formula	symmetry	system	functional	remark	result
AuYOSe	P4/nmm	-	DFT-r2SCAN	-	E_f -2.04 eV/atom
CuPt4	I4/m	-0.8% biaxial strain in the (001) plane	PET-MAD-S 1.6 (machine-learned potential)	without LO-TO splitting	highest Γ-point phonon frequency 182 cm^-1
Ti2MoAl	P4/mmm	-	MS2	-	atomic volume 16.0 Å3/atom
Mg4CaSrP2As2	Cm	-	vdW-DF	-	E_f -1.09 eV/atom